Q: What does GFN1-xTB (tight binding) give for a W dopant on a Nb site (site 2 of 2) in Nb2TiPtS8 (P3m1) (1 of 8 replaced)?
A: The N(E) within ~0.4 eV of EF is 0.877 states/eV per atom.